Computed values

r2SCAN+rVV10 predicts that KBeInF₄ (P2₁/m) has a density of states effective mass for electrons of 1.7 m_e, an effective density of states in the conduction band at room temperature of 5.5e+19 per cm³, an energy separation between the two lowest conduction bands of 0.90 eV, an effective mass (holes) of 0.35 m_e, an effective hole mass for density of states calculations of 1.7 m_e and a hole effective density of states (Nv) at room temperature of 5.6e+19 per cm³. r²SCAN gives HfNiC (P6̄2m) a small-sphere absorption in water over the 400–700 nm range of 11 μm²/μm³ and a small-sphere absorption in water over the 700–1350 nm range of 5.1 μm²/μm³.